Simulation summary

trigonal NbSiC2 (#156) by DFT (PBE) => density 4.875 g/cm³, mean distance to the nearest neighbour 1.974 Å, lattice constant a 3.218 Å, lattice constant c 11.02 Å, mean distance from the Nb site to its 4 nearest neighbours 2.076 Å
rhombohedral PdNi (#166) by DFT (PBEsol) => density 10.79 g/cm³, mean distance to the nearest neighbour 2.588 Å, lattice constant a 2.651 Å, lattice constant c 12.52 Å, mean distance from the Pd site to its 12 nearest neighbours 2.620 Å
monoclinic Al8Cu3Rh (#5) by DFT (PBEsol) => density 4.799 g/cm³, mean distance to the nearest neighbour 2.494 Å, lattice constant a 7.662 Å, lattice constant b 6.010 Å, lattice constant c 7.840 Å, β of the conventional cell 102.5 °
hexagonal NbSeS (#187) by PBE+D3(BJ) => density 5.665 g/cm³, mean distance to the nearest neighbour 2.517 Å, lattice constant a 3.361 Å, lattice constant c 24.44 Å, mean distance from the Nb site to its 6 nearest neighbours 2.529 Å
L12 Pd3Pt (Pm-3m) by DFT (PBE) => density 13.91 g/cm³, mean distance to the nearest neighbour 2.789 Å, lattice constant a 3.945 Å, mean distance from the Pd site to its 12 nearest neighbours 2.789 Å
trigonal Pb2Si4C3Ge3 (#156) by DFT (PBEsol) => density 5.902 g/cm³, mean distance to the nearest neighbour 2.163 Å, lattice constant a 3.702 Å, lattice constant c 18.50 Å, mean distance from the Pb site to its first shell of neighbours 2.282 Å
Sn5C7Si4 (P3m1) by DFT (PBEsol) => density 5.598 g/cm³, mean distance to the nearest neighbour 2.029 Å, lattice constant a 2.982 Å, lattice constant c 30.44 Å, mean distance from the C site to its 4 nearest neighbours 1.918 Å
hexagonal cadmium monosulfide (#186) by DFT-LDA => density 4.979 g/cm³, mean distance to the nearest neighbour 2.501 Å, lattice constant a 4.086 Å, lattice constant c 20.00 Å, mean distance from the Cd site to its 4 nearest neighbours 2.501 Å [experiment: CdS (hexagonal, P63mc): density 4.82 g/cm³ (298 K)]